DFT results

PBE run on orthorhombic silver copper sulfide (Pnma, No. 62), (010) facet, t_film = 7.9 Å finished: ionization potential = 5.47 eV
HSE06@PBE run on orthorhombic GaSBr (Pmmn, No. 59), two-dimensional (2D) nanosheet, 1L finished: ionization potential = 6.96 eV
PBE+D3 run on trigonal ordered ZnS0.5Se0.5 (P3m1, No. 156), (11-20) facet, t_film = 5.8 Å finished: ionization potential = 6.03 eV
LDA run on tetragonal TiLaKO4 (P4/nmm, No. 129), (100) facet, t_film = 3.8 Å finished: ionization potential = 5.63 eV
r²SCAN run on tetragonal VNbBi2O8 (I-4m2, No. 119), (100) facet, t_film = 7.4 Å finished: ionization potential = 7.50 eV
PBEsol run on monoclinic AlGaO3, (110) facet, t_film = 8.7 Å finished: ionization potential = 6.77 eV
PBE run on tetragonal scandium niobate (I41/a, No. 88), (001) facet, t_film = 10.6 Å finished: ionization potential = 7.61 eV
PBE+D3(BJ) run on monoclinic BiSb3Se2Te4 (Cm, No. 8), two-dimensional (2D) nanosheet, 1L finished: ionization potential = 5.01 eV
PBEsol run on trigonal lanthanum yttrium oxide (P3m1, No. 156), (11-20) facet, t_film = 3.8 Å finished: ionization potential = 4.42 eV
LDA run on rhombohedral antimony tritelluride (R-3m, No. 166), two-dimensional (2D) nanosheet, thickness of 3 layers finished: ionization potential = 4.87 eV
PBEsol run on Sc2In3AlN6 (C2/m), (010) surface, 9.6 Å film finished: ionization potential = 4.01 eV
HSE06@PBE run on In3Al2P4Sb (Cm), (010) surface, 6.2 Å film finished: ionization potential = 5.66 eV
HSE06 run on rhombohedral Al2NP (R3m, No. 160), (11-20) facet, t_film = 6.9 Å finished: ionization potential = 5.79 eV
HSE06 run on trigonal AlB3N4 (P3m1, No. 156), (11-20) facet, t_film = 4.1 Å finished: ionization potential = 6.06 eV
WC run on wurtzite aluminium phosphide (P63mc, No. 186), (11-20) facet, t_film = 3.9 Å finished: ionization potential = 6.08 eV
PBE+D3(BJ) run on monoclinic ordered Hf0.5Ti0.5S2 (P2/m, No. 10), two-dimensional (2D) nanosheet, 1L finished: ionization potential = 6.00 eV
r²SCAN run on trigonal NaSbTe2 (P3m1, No. 156), (11-20) facet, t_film = 10.4 Å (remark: doubtful: the cells may differ in a second way, such as a distortion that only some of them made, so their differences needn't come from the stated change) finished: ionization potential = 5.08 eV
r²SCAN run on InGaAlSb3 (Imm2), (100) surface, 11.1 Å film finished: ionization potential = 4.78 eV
PBEsol run on orthorhombic ordered W0.5Mo0.5O3 (Pmc21, No. 26), two-dimensional (2D) nanosheet, thickness of 2 layers (remark: doubtful) finished: ionization potential = 8.85 eV
LDA run on rhombohedral InSbSe3 (R3m, No. 160), two-dimensional (2D) nanosheet, thickness of 2 layers (remark: doubtful) finished: ionization potential = 5.85 eV
PBE+D3(BJ) run on monoclinic BiSb3Se3Te3 (Cm, No. 8), two-dimensional (2D) nanosheet, thickness of 2 layers (remark: doubtful) finished: ionization potential = 5.24 eV
PBEsol run on tetragonal BVS4 (I-4, No. 82), (100) facet, t_film = 10.1 Å finished: ionization potential = 5.25 eV
HSE06 run on cuprous chloride, (110)-cut slab, thickness of about 9 Å, with substitution of the outermost Cl by F finished: ionization potential = 5.96 eV
LDA run on rhombohedral InBP2 (R3m, No. 160), (11-20) facet, t_film = 3.6 Å finished: ionization potential = 5.56 eV